vdW-DF3-opt2 run on TiRu2PtAl2 [Cmmm] finished: mean atomic volume = 14.0 A^3/atom